AcBr₃ (space group Cmcm), temperature: 300 by Boltzmann equation in PET-MAD, on a structure that the potential relaxed and DFT didn't → orientationally averaged κph at T = 300 K from the BTE with MLIP force constants 0.73 W m⁻¹ K⁻¹, phonon thermal conductivity in the direction of highest conductivity at 300 K from Boltzmann transport calculations with an ML potential 0.90 W m⁻¹ K⁻¹, lowest directional lattice thermal conductivity at 300 K from the Boltzmann transport equation with a machine-learning interatomic potential 0.51 W m⁻¹ K⁻¹, lattice thermal conductivity anisotropy ratio κ_max/κ_min at 300 K (BTE, machine-learned potential) 1.78, isotopically pure mean κL at 300 K (MLIP, BTE) 0.73 W m⁻¹ K⁻¹, mean relative phonon linewidth at 300 K (BTE, machine-learning potential) 5.5 %
AcBO₃ (space group P2₁/m), temperature: 300 by Boltzmann equation in PET-MAD (on a structure that the potential relaxed and DFT didn't) → orientationally averaged κph at T = 300 K from the BTE with MLIP force constants 2.50 W m⁻¹ K⁻¹, phonon thermal conductivity in the direction of highest conductivity at 300 K from Boltzmann transport calculations with an ML potential 3.30 W m⁻¹ K⁻¹, lowest directional lattice thermal conductivity at 300 K from the Boltzmann transport equation with a machine-learning interatomic potential 1.80 W m⁻¹ K⁻¹, lattice thermal conductivity anisotropy ratio κ_max/κ_min at 300 K (BTE, machine-learned potential) 1.81, isotopically pure mean κL at 300 K (MLIP, BTE) 2.50 W m⁻¹ K⁻¹, mean relative phonon linewidth at 300 K (BTE, machine-learning potential) 4.4 %